At the r²SCAN+SOC level, Mo substituting for Sc in NiAs-type ScTe (P63/mmc) (1 in 24) (remark: doubtful: it includes the strain energy of another functional's geometry) shows a substitution energy of 3.7 eV.
At the r²SCAN+D3(BJ)+SOC level, the Pd_Rh defect (site 3 of 3) in WMo₄Rh₅ (P4/mmm, No. 123) (Pd doping level: 5%) shows a density of states within about 0.4 eV of the Fermi level of 0.606 states/eV per atom.
At the r²SCAN level, a 2D slab of CoTe (P4/nmm, No. 129) (2 ML) shows a density of states within about 0.2 eV of the Fermi level of 0.938 states/eV per atom.
At the MS2 level, Ir₂Sb₂TeS (P2₁, No. 4) (remark: doubtful: it includes the strain energy of another functional's geometry) shows an energy of mixing from IrSbTe and IrSbS in the P213 structure of 63.49 meV/atom.
According to MS-PBEl, AgIn (P2₁/m, No. 11) has a density of states within about 0.2 eV of the Fermi level of 0.286 states/eV per atom and a mean Fermi velocity of 11.29 10⁵ m/s.
At the r²SCAN level, the CoNi(001) surface (C2/m, No. 12) (15.1-Å-thick slab) shows a density of states within about 0.2 eV of the Fermi level of 0.940 states/eV per atom, a spin polarisation near the Fermi level of -70.69 % and a largest spin moment on one atom of 1.941 μB.
According to HSE06, the RhPtPd₄(001) surface (C2/m, No. 12) (12.6-Å-thick slab) has a work function of 4.9 eV.
At the HSE06 level, a (010) film of Ca2VO4 (about 14 Å thick (on the ordered crystal's own axes), with Pb for the outermost Ca) shows a largest spin moment on one atom of 0.854 μB.